Calculated properties

Within r2SCAN+rVV10, Bi2SeS2 (Pnma) is found to have a volume of 26 Å³/atom.

Within PBEsol against the same mixture, Na6Si2O6(O2) (P1) (compare: mixture) is found to have an energy in PBEsol above the mixture of its competing phases of 68 meV per atom.

BaPt (Pnma, No. 62) was studied in DFT (r2SCAN), where its magnetic moment equals 0.0 μB/atom.

Within r2SCAN+rVV10, NaV2HSe2 (P4/mmm, No. 123) is found to have an energy above competing phases of 25 meV/atom.

Within DFT (r2SCAN), GdAg4In (F-43m, No. 216) is found to have a density of 9.65 g/cm³, an energy above competing phases of 8 meV/atom, a cohesive energy of 3.23 eV/atom and a states at Fermi level of 0.05 per eV per atom.

Within DFT (r2SCAN), HfCrSi (Pnma) (no spin) is found to have a formation energy of -0.5 eV/atom.

NaFeAsO4 (P1, No. 1) was studied in r2SCAN+U, where its density equals 3.70 g/cm³.

AgBeP (P4/nmm, No. 129) was studied in HSEsol, where its formation energy equals -0.1 eV/atom.